R-3m PtCoO2(0001) on P63/mmc BN(0001) by r2SCAN+rVV10 with HSE06 band edges (remark: this method failed a lab check: a barrier's change between two metals on one substrate) => Schottky barrier to the conduction band 2.41 eV, Schottky barrier to the valence band 3.11 eV
VGe (P2_13, #198), partner: sapphire(0001), face: (2 1 1) by r2SCAN meta-GGA => r2SCAN-calculated adhesion work of the interface with (0001) sapphire 0.89 J m⁻², r2SCAN ratio of work of adhesion on sapphire(0001) to work of cohesion 0.22
Au on amorphous HfO2 by r2SCAN with HSE06 band edges (remark: a learned potential made the glass; doubtful) => Schottky barrier to the valence band 2.95 eV
rock-salt LiI (110)/cubic Lu2O3 (110) interface by r2SCAN+rVV10 => ideal work of separation 0.855 J m⁻², shortest interatomic distance across the interface 1.79 Å, dipole potential step across the interface 1.26 eV
Fm-3m Pt(111) on P-3m1 BaMg2P2(0001) by r2SCAN+rVV10 (remark: this method failed a lab check: work of separation) => ideal work of separation 2.30 J m⁻²
orthorhombic LaYO3 (100)/cubic ZnGa2O4 (110) interface by r2SCAN+rVV10 with HSE06 band edges => valence band discontinuity ΔEv (positive if higher in the film) -0.0534 eV, conduction band discontinuity ΔEc (positive if higher in the film) 1.88 eV
F-43m GaAs(110) on P42/mnm RuIn3(101) by r2SCAN+rVV10 => ideal work of separation 1.37 J m⁻², shortest interatomic distance across the interface 2.49 Å, dipole potential step across the interface 0.421 eV
monoclinic TaAs2 (20-1) on a Ruddlesden-Popper Ba2ZrS4 (001) substrate by r2SCAN+rVV10 with HSE06 band edges (remark: this method failed a lab check: a barrier's change between two metals on one substrate) => Schottky barrier to the conduction band -0.0596 eV, Schottky barrier to the valence band 1.42 eV
Sn2CuSb3 (P3m1, #156) by r2SCAN meta-GGA => E_f 0.1 eV/atom
Ca3Cr on HfO2 by r2SCAN meta-GGA (remark: a learned potential made the glass; this method failed a lab check: effective work function on HfO₂) => gate electrode EWF 3.25 eV
hexagonal Hf (10-10)/orthorhombic AlGaN2 (010) [wurtzite (10-10)] interface, coincidence cell 3 by r2SCAN+rVV10 (remark: this method failed a lab check: work of separation) => ideal work of separation 3.05 J m⁻²
monoclinic ZnSiO3 (110)/tetragonal CuGaSe2 (101) interface by r2SCAN+rVV10 => ideal work of separation 0.657 J m⁻², shortest interatomic distance across the interface 1.86 Å, dipole potential step across the interface 0.641 eV
cubic Lu2Ti2O7 (100)/rock-salt KI (100) interface by r2SCAN+rVV10 => ideal work of separation 0.635 J m⁻², shortest interatomic distance across the interface 2.43 Å, dipole potential step across the interface 0.792 eV
cubic Na2S (110)/tetragonal CuInSe2 (110) interface by r2SCAN+rVV10 with HSE06 band edges => valence band discontinuity ΔEv (positive if higher in the film) -1.47 eV, conduction band discontinuity ΔEc (positive if higher in the film) 1.37 eV
YSi in contact with InAlP2 (001) by r2SCAN meta-GGA => interfacial energy γ -1.17 J m⁻²
rhombohedral KErS2 (0001)/cubic Mg2Sn (111) interface by r2SCAN+rVV10 with HSE06 band edges (remark: 4f levels left out) => valence band discontinuity ΔEv (positive if higher in the film) -1.84 eV, conduction band discontinuity ΔEc (positive if higher in the film) 1.32 eV